a single Ir adatom at an Sn-substituted B-type step of Ir(111), with every second edge atom replaced by Sn was studied in DFT-PBEsol (remark: the same calculation in r2SCAN+rVV10 missed its lab check on barriers; the adatom is metastable, as it's lower once it enters or rearranges the surface; the added element's arrangement is assumed), where its hopping barrier on the upper terrace equals 0.321 eV, its hopping barrier along the step's foot equals 0.902 eV, its barrier for descending the step by a hop, from its upper edge equals 0.992 eV, its Ehrlich-Schwoebel barrier by a hop (descent saddle less terrace saddle) equals 0.599 eV, its barrier for descending the step by exchange, from its upper edge equals 0.310 eV and its Ehrlich-Schwoebel barrier by exchange (descent saddle less terrace saddle) equals -0.083 eV.